A 2D form of ordered In0.5Ga0.5Se [P63mc] (1 layer) was studied in rSCAN (remark: doubtful: it includes the strain energy of another functional's geometry), where its energy of formation equals -0.6 eV/atom. the Cd2ZnTe3(11-20) surface [P3m1] (4.6 Å film) was studied in LDA (remark: doubtful: it includes the strain energy of another functional's geometry), where its surface energy equals 0.4 J/m2. the corundum-type In2O3(0001) surface [R-3c] (4.8 Å film) was studied in r²SCAN, where its mean distance to the nearest neighbour equals 2.026 Å, its distance between the film's outermost nuclei equals 3.180 Å and its shortest distance between two atoms equals 1.994 Å. Al4Sb3As [P-43m] was studied in MACE-MPA-0 (machine-learned potential), where its volume equals 28 Å³/atom. the IrPtGe2(100) surface [Pmn21] (7.4 Å film) was studied in PBEsol+SOC, where its density of states within about 0.2 eV of the Fermi level equals 0.555 states/eV per atom. Within rev-vdW-DF2, MoSeTe [C2/m] is found to have a hole mass (harmonic mean over directions) of 1.554 m_e. Within r²SCAN, NbSiC2 [P63mc] is found to have a density of states within about 0.4 eV of the Fermi level of 0.383 states/eV per atom. Within PET-OMat-S (machine-learned potential), the CoIrSi4(101) surface [P4/mmm] (9.6 Å film) is found to have a surface energy of 1.1 J/m2. Within HSE06@PBE, the ordered Sn0.25Si0.75(100) surface [C2/m] (6.6 Å film, hydrogen-capped) is found to have a calculated band gap of 1.8 eV. Within PBEsol, Ge(Si) in D03 Mn3Si (25% Ge) (remark: doubtful) is found to have a lattice constant a of 5.595 Å, a mean distance from the doped site to its 8 nearest neighbours of 2.444 Å and a change in volume per atom of 1.558 %. Within Stillinger-Weber (force field), CdZn5Te2SSe3 [Cm] is found to have a volume of 25 Å³/atom. Within PBE+D3(BJ), a 2D form of ordered W0.5Mo0.5Te2 [C2/m] (3 layers) is found to have a cleavage energy of 0.6 J/m2. Within HSE06@PBE, the rock-salt NaF(001) surface (11.6 Å film) is found to have a calculated band gap of 7.8 eV. Measurements on bulk NaF (NaCl structure, Fm-3m) find a band gap of 11.6 eV. the B1 ScN(001) surface (13.6 Å film) was studied in PBE+D2 (remark: doubtful: it includes the strain energy of another functional's geometry), where its surface energy equals 1.6 J/m2. the ordered Ga0.5Al0.5Sb(010) surface [Cm] (8.2 Å film) was studied in PBEsol, where its work function equals 4.5 eV. The (001) surface of TiGeO4 [P21/c] (9.8 Å film) was studied in optB88-vdW, where its calculated band gap equals 2.0 eV. The (100) surface of RuSeTe [Pmn21] (5.9 Å film) was studied in PBE, where its surface energy equals 1.1 J/m2. beta-LuAlB4 was studied in SCAN (remark: doubtful), where its density of states within about 0.4 eV of the Fermi level equals 0.112 states/eV per atom. Within LDA, InGaAlAs3 [P3m1] is found to have a calculated gap between filled and empty levels of 0.000 eV. Within MACE-MPA-0 (machine-learned potential), the Mo4Re(100) surface [C2/m] (19.1 Å film) is found to have a surface energy of 3.0 J/m2. the beta-Co(001) surface (20.8 Å film) was studied in PBEsol, where its calculated band gap equals 0.0 eV. In the lab, bulk Co (A1, Fm-3m) shows a band gap of 0 eV (metallic, no gap). Pb(Ti) (site 1 of 3) in HfTi5N6 [P-1] (1 in 15) was studied in r²SCAN, where its density of states within about 0.4 eV of the Fermi level equals 0.400 states/eV per atom. Within LDA, Zn(Al) (site 2 of 2) in Cu15Al4 [P4/mmm] (25% Zn) is found to have a density of states within about 0.4 eV of the Fermi level of 0.292 states/eV per atom. Within PBE, P(S) (3-fold site) in a sheet of ordered Bi2S1.5Te1.5 (1 in 6) (remark: doubtful) is found to have a work function of 5.7 eV. Within PBEsol, the Ga3NPAs(010) surface [Cm] (7.3 Å film) is found to have a mean distance to the nearest neighbour of 2.066 Å, a distance between the film's outermost nuclei of 6.391 Å and a shortest distance between two atoms of 1.860 Å. Sr3Ca3Nb2O8 [Fmmm] was studied in PBEsol, where its energy of mixing from Ca3NbO4 and Sr3NbO4 in the Pm-3m structure equals 28.54 meV/atom. Within SevenNet-l3i5 (machine-learned potential), Si(Al) (site 3 of 3) in GaAl5N6 [R3] (1 in 20) is found to have a substitution energy of 0.9 eV. Within PBE, TaNbGeSe [P1] is found to have a density of 9.940 g/cm³, a mean distance to the nearest neighbour of 2.627 Å, a lattice constant a of 4.939 Å, a lattice constant b of 4.939 Å, a lattice constant c of 6.331 Å and a mean distance from Nb to its 6 nearest neighbours of 2.641 Å. Within GLLB-SC, orthorhombic SnSe [Pnma] is found to have a calculated smallest direct gap of 1.656 eV. Experimentally, it has a smallest direct gap of 1.2 eV (orthorhombic, 300 K). ordered In0.8Al0.2P0.2As0.8 [R3m] was studied in r²SCAN, where its calculated band gap equals 0.4 eV. Within LDA, Va(N)^{×} (next to 2 Sc and 4 Y) in ScYN2 [P4/mmm] (32-atom cell, from the pure elements) (remark: doubtful: it includes the strain energy of another functional's geometry) is found to have a defect formation energy of 4.3 eV. Within rSCAN, Va(O)^{×} (site 1 of 2) in ScSi2TaO8 [I-4m2] (36-atom cell, from the pure elements) (remark: doubtful: it includes the strain energy of another functional's geometry) is found to have a defect formation energy of 6.2 eV.